formula; symmetry; system; method; remark; result
Ir_i in amorphous Si2N2O; -; in charge state -1, EF = (E_VBM + E_CBM)/2, averaged over the most favourable site per cell; r²SCAN+rVV10 on r²SCAN geometries; "not checked against measurements; a learned potential made the glass; the guest binds to a flaw of the glass in some cells"; "insertion energy relative to bulk Ir 2.04 eV; solution energy relative to an isolated Ir atom -5.54 eV"
an extra Pt atom in amorphous WSi2; -; relaxed from the largest voids, mean over sites; RPBE on r²SCAN geometries; "not checked against measurements; a learned potential made the glass"; insertion energy relative to bulk Pt -1.30 eV
Ti_i in amorphous Ta40W35Si25; -; initially placed in the largest voids and relaxed, averaged over sites; PBEsol on r²SCAN geometries; "not checked against measurements; a learned potential made the glass; the glass settled further at some sites"; insertion energy relative to bulk Ti 0.58 eV
an extra Ge atom in hydrogenated amorphous carbon (a-C:H) with 36% H; -; charge 0, mean over cells' lowest sites; DD-PBE0 on r²SCAN geometries; "not checked against measurements; the glass is a bond-switching model; the glass settled further in some cells"; solution energy relative to an isolated Ge atom -1.63 eV
hafnium diboride; P6/mmm, hexagonal; Ti interstitial defect; optB86b-vdW on r²SCAN geometries; "not checked against measurements; may not be converged with the cell's size; it pushes an atom of B off its site"; heat of solution of Ti from bulk titanium 12.01 eV
an extra Ge atom in hydrogenated amorphous silicon, with 10% H; -; charge +2, Fermi level at mid-gap, mean over cells' lowest sites; HSE06 on r²SCAN geometries; "not checked against measurements; a learned potential made the glass; charge or spin leaves the guest in some cells"; solution energy relative to an isolated Ge atom -3.02 eV
extra Ni atom in organosilicate glass (SiCOH) whose bridges are one-quarter CH2; -; q = 0, average of the lowest-energy sites of the cells; HSE06 on r²SCAN geometries; "not checked against measurements; the glass is a bond-switching model"; solution energy relative to an isolated Ni atom -0.85 eV
TiB2; P6/mmm; Sn on B's site; r2SCAN; "not checked against measurements; may not be converged with the cell's size"; defect formation energy of dissolved Sn, chemical potentials fixed by bulk Sn and bulk B 8.98 eV
tantalum nitride; P-6m2, hexagonal; Mn-for-Ta substitution, rich limits from the elemental reference phases or the onset of spontaneous vacancy formation, neglecting secondary compound phases; optB86b-vdW on r²SCAN geometries; not checked against measurements; "Mn impurity formation energy in the Ta-rich limit, referenced to bulk Mn 2.21 eV; Mn impurity formation energy in the N-rich limit, referenced to bulk Mn -0.46 eV"
an extra Nb atom in hydrogenated amorphous silicon nitride (SiN:H) with 20% H; -; charge +4, Fermi level at mid-gap, mean over cells' lowest sites; DD-PBE0 on r²SCAN geometries; "not checked against measurements; the glass is a bond-switching model; the guest binds to a flaw of the glass in some cells"; solution energy relative to an isolated Nb atom -0.46 eV
nickel disilicide; Fm-3m, cubic; Zn-for-Si substitution, rich limits from the elemental reference phases or the onset of spontaneous vacancy formation, neglecting secondary compound phases; r2SCAN; not checked against measurements; "Zn impurity formation energy in the Ni-rich limit, referenced to bulk Zn -0.78 eV; Zn impurity formation energy in the Si-rich limit, referenced to bulk Zn -0.61 eV"
Au; Fm-3m; F trapped at a vacancy, F next to 12 Au, including the vacancy's formation, F taken from F2 gas; PBEsol on rescaled r²SCAN geometries; "not checked against measurements; it has a very soft mode at the vacancy, so its vibrations are rough"; impurity solution energy after r2SCAN zero-point correction -0.67 eV